DFT results

amorphous In2O3, In atom (bonded to 6 O; to 5 O without the defect; 3.78 Å from the defect) at interstitial H (charge -1; as H on metal; nearest metals In at 1.9 Å, In at 2.0 Å, In at 2.8 Å, In at 2.8 Å and In at 3.1 Å) | r2SCAN (remark: not checked against measurements; a learned potential made the glass; usually not the lowest form at this charge; includes a lasting rearrangement of the glass; without the cell's charged background, about 0.2 eV higher per unit of positive charge; with the core hole its sign may differ) | In 1s binding energy shift without final-state effects, relative to the In average in the defect-free film: -0.23 eV | initial-state In 1s core-level binding energy shift relative to the same atom in the defect-free structure: -0.32 eV
indium gallium zinc oxide (InGaZnO4) (space group P2/m, monoclinic), Na in an interstitial position, cation-ordered structure, lowest-energy configuration along the migration path | PBEsol (remark: a rival form or path lies close; not checked against measurements) | Ω_rel for q = +1 with EF at the valence-band maximum: 10.7 Å^3 | relaxation volume (charge state +1, electron reservoir at the CBM): 14.1 Å^3
isolated O⁰–Re⁰ atom pair, lowest potential curve found, separated-atom asymptote set to zero | scalar-relativistic LDA (remark: not checked against measurements) | pair potential V(r) at r = 0.2 Å: 9369.7 eV | pair potential V(r) at r = 0.25 Å: 5742.6 eV | pair potential V(r) at r = 0.3 Å: 3721.8 eV | pair potential V(r) at r = 0.35 Å: 2478.5 eV | pair potential V(r) at r = 0.4 Å: 1703.6 eV | pair potential V(r) at r = 0.45 Å: 1207.5 eV
aqueous-phase hydrolysis of the Si-Ge linkage by water in the Si(SiH3)2(OH)-GeH3 cluster representing SiGe, in neat water with 3 additional explicit waters, direct route without adduct formation | ωB97M-V/C-PCM//B3LYP-D4 (remark: this method missed its lab check; in ωB97M-V/SMD it lies below a neighboring minimum, so is no barrier from that side) | Gibbs free energy ΔG of transition state 1 (where Si–O forms, Si–Ge breaks and H is transferred) relative to the reactants at infinite separation at 25 °C: 78.5 kJ/mol | Gibbs energy ΔG of transition state 2 (transfer of hydrogen) relative to the infinitely separated reactants at 25 °C: 72.3 kJ/mol
amorphous indium gallium zinc oxide with an atomic ratio of In:Ga:Zn = 1:3:6, O atom (bonded to 1 Ga and 3 Zn; 3.13 Å from the defect) at an O vacancy holding one H (charge -1; as H on metal; the missing O was bonded to 1 Ga and 3 Zn; nearest metals Ga at 1.8 Å, Zn at 1.9 Å, Zn at 2.2 Å, Zn at 2.6 Å and Zn at 3.3 Å) | r2SCAN (remark: such values missed their lab check; a learned potential made the glass; metals trap two of the electrons, and in HSE06 such forms are almost never as stable as charge +1) | ¹⁷O C_Q: 3.53 MHz | asymmetry parameter η of the electric field gradient tensor: 0.41
gas-phase reaction Sn(SiMe3)4 → Sn(SiMe3)3 + SiMe3 | a collision-limit estimate on ωB97M-V//PBE0-D3(BJ) (remark: not checked against measurements) | log10 of the upper limit to the high-pressure-limit rate constant (s⁻¹) at 200 °C: -10.8 | log10 of the upper limit to the high-pressure-limit rate constant (s⁻¹) at 300 °C: -5.2 | log10 of the upper limit to the high-pressure-limit rate constant (s⁻¹) at 400 °C: -1.3
rutile cell of 8 TiO2 formula units in which 2 Al and 2 Ta occupy Ti sites, lowest arrangement found, stress-free, space group Imma, the ideal rutile cell's axes a ≤ b | PBEsol (remark: the same calculation in PBEsol on the r2SCAN+rVV10 structure missed its lab check) | optical dielectric constant along the a axis: 5.68 | ε∞ (E ∥ b): 5.68 | high-frequency relative permittivity parallel to the c axis: 6.71
TiPt8 (space group I4/mmm, tetragonal) | RPBE (remark: not checked against measurements) | total EPC strength λ: 0.345 | electron–phonon transport coupling parameter λtr for current along a: 0.365 | λtr,c: 0.375 | ω_log: 11.7 meV
CH3NC(CH3)NC* + O* -> CH2NC(CH3)NC* + OH* on Ni (111) | RPBE//rev-vdW-DF2 | ΔE‡ from the separately adsorbed reactants: 1.32 eV
an O vacancy near the interface of GeO2 on Ge(001), 0.1 Å into the amorphous GeO2 from interface 2, at a site bonded to 2 Ge | HISS (remark: one site in one model; shallow levels aren't counted) | equilibrium charge state for any Fermi level position in the Ge gap: 0.00 e
bare Ru(0001), surface Ru atom (bonded to 9 Ru, and to W of the adsorbate; 0.2 Å above the adsorbate-free surface's top heavy atom) beside the adsorbed product of the step WF5* → WF4* + F* (earlier: WF6 dissociates at its bond to F), coverage 0.99 per nm² | RPBE ΔSCF on r2SCAN+rVV10 geometries (remark: its lab check passed, but had no case like this; the product may have lower forms) | BE(Ru 3d5/2) relative to the Fermi edge with single-line experimental calibration: 279.98 eV | Ru 3d5/2 relative binding energy (substrate line set to zero): -0.02 eV
freestanding (-101)-oriented monoclinic ZrO2 (P21/c) thin film with a thickness of 8 cation layers, H2O uptake: 4 per 35 Å² per face | r2SCAN+rVV10 (remark: this method missed its lab check) | surface energy per unit area (mean of both faces, relative to the crystal and free H2O at 0 K): -0.60 J m-2 | E_ads per H2O on the clean slab (negative if exothermic): -1.242 eV
an isolated pair of neutral Ca and Ru atoms, lowest electronic state found, classical scattering by the repulsive part of the potential, by centre-of-mass energy | scalar-relativistic PBE0 (remark: not checked against measurements) | transport cross section at 100 eV: 3.74 Å² | transport cross section at 300 eV: 2.38 Å² | transport cross section at 1000 eV: 1.32 Å² | transport cross section at 3000 eV: 0.654 Å²
N(CH3)2* → CH3NCH2* + H* on the Al-terminated Al3Ta(110) surface | RPBE//rev-vdW-DF2 (remark: not checked against measurements) | reaction energy relative to isolated adsorbed species, without coadsorbate interactions: 1.18 eV
5-layer stack of BN in Ab Bc Ab Ca Ac stacking, stacking notation starts at the bottom, capitals mark anions | LDA (remark: not checked against measurements) | lattice constant a (taken from the isolated layer and kept fixed): 2.489 Å | Δφ (electrostatic potential in vacuum, above minus below): -147.4 mV | OOP 2D polarization (positive when pointing up): -1.305 pC/m
diamond cubic Si (space group Fd-3m), Sb on Si's site next to interstitial F, charge 0, atom: Si with 1 F at 1.76 Å, 3 Si at 2.36 Å and 1 Sb at 2.71 Å, 1.8 Å from the defect | PBEsol ΔSCF on r2SCAN geometries (remark: such values missed their lab check; one k-point can split like atoms by about 0.3 eV; the frozen core may make Si's shifts 10 to 20% too large) | Si 2p core-level binding energy shift from the defect-free crystal: 0.51 eV
Te-doped 3C-SiC (F-43m) with 3.12% of the C sites substituted (1.5×10²¹ cm⁻³), non-SOC calculation, ordered array of neutral impurities, host at its undoped r2SCAN lattice constants | HSE06 on r2SCAN geometries (remark: this method missed its lab check) | optical effective mass for the same electron doping modeled by a rigid Fermi-level shift in the undoped host: 0.402 m0 | unscreened plasma energy of the undoped host in the rigid-band approximation at the same electron concentration: 3.22 eV
vacant O site near the interface of the HfO2/SiO2 stack on the (001) face of Si, 0.8 Å into the amorphous SiO2 from interface 3, the second interface of SiO2 with HfO2, total charge +1, reaction: H in the O vacancy → the vacancy + H on a nearby anion | r2SCAN + harmonic transition-state theory (remark: one path at one site in one model; the products have a lower arrangement; only H's modes are counted; no tunnelling; not checked against measurements) | reverse H/D kinetic isotope effect at 125 °C: 4.3 | reverse H/D kinetic isotope effect at 400 °C: 2.5
gas-phase dissociation GaMeCl2 → GaCl2 + CH3 | r2SCAN-D4//ωB97X-D3(BJ) (remark: not checked against measurements) | bond dissociation energy at 0 K: 2.96 eV
ferroelectric orthorhombic hafnium dioxide, Ti incorporated on the Hf sublattice, spin magnetic moments of 1 and 0 μB in charge states +1 and 0, respectively | HISS (remark: the same atoms are lower as another defect; the host itself traps this carrier about as well; this method missed its lab check) | (+/0) defect level above the top of the valence band: 0.98 eV | (+/0) defect level below the bottom of the conduction band: 5.99 eV
gaseous GeH3(OMe), name: methoxygermane | ωB97X-D3(BJ) | maximum H-Ge-O angle: 109 degrees
aqueous reaction with reactants SiHF(SiH3)2 and H2O and products SiF(OH)(SiH3)2 and H2, solutes in molecular (undissociated) form, 1 M in pure water, implicit solvation only | LC-ωPBE-D3(BJ)/SMD//B3LYP-D4 (remark: checked against only a few measurements) | Gibbs free energy change for the reaction at 25 °C: -70.8 kJ/mol
Hacac adsorbed on Sc/Si-terminated ScSi(010) (axes c < a < b), Hacac: acetylacetone (enol) | r2SCAN+rVV10//rev-vdW-DF2 (remark: the same calculation in rev-vdW-DF2 missed its lab check on binding energies; the program warned about an electronic state) | harmonic Gibbs free energy of adsorption at 10 Pa and 200 °C: -1.49 eV | harmonic Gibbs free energy of adsorption at 10 Pa and 300 °C: -1.19 eV | harmonic Gibbs free energy of adsorption at 10 Pa and 400 °C: -0.89 eV
amorphous indium gallium zinc oxide with an atomic ratio of In:Ga:Zn = 1:1:2, O atom (bonded to 3 In; 2.89 Å from the defect) at an O vacancy holding one H (charge +1; as H on metal; the missing O was bonded to 3 In and 1 Zn; nearest metals Zn at 1.9 Å, In at 2.2 Å, In at 2.3 Å, In at 2.7 Å and Zn at 3.6 Å) | LAK on r2SCAN geometries (remark: such values missed their lab check; a learned potential made the glass; includes a lasting rearrangement of the glass) | ¹⁷O C_Q: 1.57 MHz